First-principles data

biaxially strained (−3.0%) clean Si(001)-(2×1), reaction SiHCl3(g) → SiHCl2* + Cl* (dissociative adsorption; the two halves go to the two atoms of one dimer) at whichever two nearby dimer atoms give the lowest path (bare Si and bare Si), surface cell area 2.22 nm²; RPBE//r2SCAN+rVV10 (remark: r2SCAN+rVV10 missed its lab check on barriers); activation energy from the adsorbed state: 0.29 eV; transition-state energy relative to the separated reactants: 0.46 eV; backward reaction barrier: 1.86 eV; ΔE‡_overall, largest rise from any state to a subsequent one: 0.46 eV
Si(001)-(2×1)-H surface, reaction SnCl4(g) + H* → SnCl3* + HCl(g) (exchange with a surface group; the two bonds swap partners) at a surface Ge atom next to Ge, surface cell area 2.36 nm²; rev-vdW-DF2//r2SCAN+rVV10 (remark: not checked against measurements; other bonds change too); activation energy from the adsorbed state: 0.89 eV; transition-state energy relative to the separated reactants: 0.54 eV; activation energy of the reverse reaction starting from the adsorbed products: 1.41 eV; overall reaction barrier, maximum energy rise from any state to a subsequent state, including product desorption: 0.89 eV
bare beta-Ga2O3(010), reaction MoO2Cl2 → MoO2Cl* + Cl* (dissociative adsorption), surface cell area 1.37 nm²; r2SCAN+rVV10 (remark: this method missed its lab check on barriers; no saddle was found; the barrier from the intact adsorbed state is unknown); activation barrier from the start of the path: 0.00 eV
Br-terminated Ge(111), reaction H2(g) + Br* → H* + HBr(g) (exchange with a surface group; the two bonds swap partners) at a surface Ge atom, surface cell area 1.25 nm²; HSE06-D3(BJ)//r2SCAN+rVV10 with a ωB97M-V cluster correction (remark: not checked against measurements; a higher saddle may lie on the way); activation energy from the adsorbed state: 1.81 eV; transition-state energy relative to the separated reactants: 2.36 eV; activation energy of the reverse reaction starting from the adsorbed products: 1.94 eV; overall reaction barrier, maximum energy rise from any state to a subsequent state, including product desorption: 2.36 eV